| formula | symmetry | case | method | remark | result |
|---|---|---|---|---|---|
| tetragonal CoAgAl₂ | P4/mmm | on the lattice of CoCuAl2 | DFT (PBEsol) | - | mean nearest-neighbor separation 2.448 Å; average distance from the Ag site to its 14 nearest neighbors 2.739 Å |
| CsCl-type RuSi | - | -3% uniaxial strain along [110] | DFT (PBEsol) | - | DOS within ~0.2 eV of EF 0.110 states/eV per atom; elastic strain energy 8.898 meV per atom; axial stress under uniaxial loading (tensile positive) -8.467 GPa |
| orthorhombic Pb₃CdSeTe₃ | Pmmm | -3.6% uniaxial strain along [010] | DFT-LDA | doubtful | elastic strain energy 17.47 meV per atom |
| trigonal Cd₂ZnSeTe₂ | P3m1 | +0.75% biaxial strain in the (0001) plane | PET-OMAD-S (machine-learned potential) | without LO-TO splitting | highest-frequency Γ mode without LO–TO splitting 188 cm^-1 |
| monoclinic NbReSi₄ | C2/m | +2.4% biaxial strain in the (001) plane, other dimensions held | DFT (PBE) | - | mean nearest-neighbor separation 2.664 Å; d_min(Nb–first shell) 2.671 Å; largest Nb–ligand distance in the first coordination shell 2.706 Å |
| monoclinic Hf₅C₃Ta₂ | C2/m | at 3 GPa | PET-OMAD-S (machine-learned potential) | doubtful | atomic volume 15.3 Å³/atom |
| orthorhombic W₂MoSe₉ | Cmmm | - | PET-OMAD-S (machine-learned potential) | - | arithmetic mean of the Voigt and Reuss shear moduli 24.44 GPa; E_Hill 64.69 GPa |
| In9Al2GaTe3Se9 | P31m | +2% biaxial strain in the (0001) plane, other dimensions held | PBE+D3(BJ) | - | elastic strain energy 5.994 meV per atom; average of the two in-plane principal stresses (tension taken as positive) 1.539 GPa |